DFT results

r2SCAN+rVV10 run on CrISe [P21/m], 2D form, 1 ML finished: conduction band minimum below the vacuum level = 4.5 eV
vdW-DF-C09 run on Rb2PdF3Br [Amm2], (110) surface, 3.6 Å film (remark: doubtful: the cells may differ in a second way, such as a distortion that only some of them made, so their differences needn't come from the stated change) finished: conduction band minimum below the vacuum level = 3.0 eV
HSE12 run on AlP3 [R-3m], (10-11) surface, 10.2 Å film finished: conduction band minimum below the vacuum level = 3.8 eV
HSE12 run on ClCrS [Pmmn], 2D form, 1 ML finished: conduction band minimum below the vacuum level = 5.2 eV
GGA-PBEsol run on AtTl [Fm-3m], (001) slab, 3.5 Å thick film finished: conduction band minimum below the vacuum level = 3.0 eV
HSE06@PBE run on Al2GaInP2Sb2 [Cm], (010) slab, 8.3 Å thick film finished: conduction band minimum below the vacuum level = 3.5 eV
GGA-PBEsol run on Ca3N3Ta [Cmcm], (001) slab, 7.6 Å thick film finished: conduction band minimum below the vacuum level = 3.0 eV
revTPSS run on pyrite-type GeN2 [Pa-3], (001) slab, 9.4 Å thick film finished: conduction band minimum below the vacuum level = 3.5 eV
LAK run on Cs2PdSb2 [Cmcm], (010) slab, 22.6 Å thick film finished: conduction band minimum below the vacuum level = 1.4 eV
HSE run on GeS, sheet (remark: doubtful) finished: conduction band minimum below the vacuum level = 3.8 eV
GGA-PBEsol run on AgBaNaSe4Sn [I-4], (100) slab, 14.8 Å thick film finished: conduction band minimum below the vacuum level = 4.2 eV
r2SCAN+rVV10 run on Mo2S2SeTe [C2/m], 2D form, layer count 2 finished: conduction band minimum below the vacuum level = 4.5 eV